Within transition-state theory on r2SCAN+rVV10 (no better than guessing on published processes), the initial uptake of bis(ethylcyclopentadienyl)ruthenium after the inhibitor hexamethyldisilazane (100 Pa; a full layer wherever it stays) on TiN(100) (bare) vs. a-Si3N4 (NH2: 4.3 nm⁻², NH: 4.3 nm⁻²) (under 10 Pa of precursor) (remark: this method missed its lab check on sticking probabilities; first steps on ideal surfaces, not a film's selectivity; one patch of a glass that a learned potential made; the slab has a lower form; this approach missed its lab check on selectivity; uptake on Si3N4 is rough; uptake on TiN(100) is rough) is found to have a log₁₀ of the uptake-rate ratio of TiN(100) to Si3N4 at 150 °C of 4.4, a log₁₀ of the uptake-rate ratio of TiN(100) to Si3N4 at 250 °C of 3.7 and a log₁₀ of the uptake-rate ratio of TiN(100) to Si3N4 at 350 °C of 3.2.